Simulation summary

MoSSe [Cm], sheet, 2 layers by r²SCAN+D3(BJ) => cleavage energy E$_{cl}$ 0.5 J/m^2
TaSnSe$_4$ [P2/m, #10], sheet, 1 ML by rev-vdW-DF2 => mean NN distance 2.627 Å, thickness d from the bottommost to the topmost atom 3.140 Å, cell length a 3.667 Å, cell parameter along the b axis 6.791 Å
Ni$_3$Au$_2$(10-11) slab [R-3m, #166], film 9.4 angstroms in thickness by DFT-PBE => work function Φ 4.9 eV
Cd$_2$Sn$_3$O$_8$(110) slab [C2/m, #12], film 10.9 angstroms in thickness by DFT-PBE => electron affinity (EA) 5.8 eV
α-calcium digermanide(11-20) slab, film 4.0 angstroms in thickness by DFT-PBE => DOS near E$_F$ (about ±0.2 eV) 0.323 states/eV per atom
MgMn6Ga3As3 [P-6m2] by DFT-PBE => cell length a 5.123 Å, lattice parameter c 8.291 Å, crystal density 6.942 g/cm^3, mean NN distance 2.562 Å, mean separation ⟨d⟩ between gallium and its 6 closest neighbors 2.553 Å
Na2IrO3 [C2/m], Bi substituting for Ir, 16.7% Bi by DFT-PBE => DOS near E$_F$ (about ±0.4 eV) 0.427 states/eV per atom, spin polarisation near the Fermi level -33.44 %, net μ$_{spin}$ per cell 3.923 μ_B, max. atomic spin moment m$_s$ 0.628 μ_B
rock-salt BaSe [Fm-3m], (001) surface, 13.1 Å film by TPSS => electron affinity (EA) 2.3 eV; vs expt.: BaSe (cubic, Fm-3m): electron affinity = 0.95 eV (298 K)
Ta$_3$MoSe$_8$ [P1, #1], neutral Ta vacancy defect (VTa) (site 3 of 3), supercell size: 24 atoms, reference: pure elements by PET-OMAD-S (machine-learned potential) (remark: doubtful: it includes the strain energy of another functional's geometry) => formation enthalpy 4.4 eV
Hf$_5$NbN$_6$ [C2/m, #12] by DFT-PBEsol => calculated energy gap 0.0 eV
ordered Cd$_{0.5}$Hg$_{0.5}$Te(11-20) slab [P3m1, #156], film 4.6 angstroms in thickness by PBE+D3(BJ) => calculated lowest direct bandgap 2.305 eV
Li2O [Fm-3m], (111) surface, 8.0 Å film by DFT (r2SCAN) => electron affinity (EA) 0.7 eV
Pb3Sn2S4Se [R3m], (11-20) surface, 4.2 Å film by WC => electron affinity (EA) 3.1 eV
Ca6BiSiN2 [Fm-3m], neutral Bi-on-Si antisite, 40-atom cell, from the pure elements by DFT (LDA) => formation enthalpy -2.5 eV
In$_2$GaAlSb$_4$ [P1, #1] by DFT-PBEsol => average volume per atom 32 Å3/atom
TiCoNi2Al2 [Amm2] by r²SCAN+rVV10 => DOS near E$_F$ (about ±0.2 eV) 0.596 states/eV per atom